DFT results

Calculations on K6FeSi8 [P-1] with DFT-HSE06 yield a computed smallest valence-to-conduction band separation at the same k-point of 1.36 eV.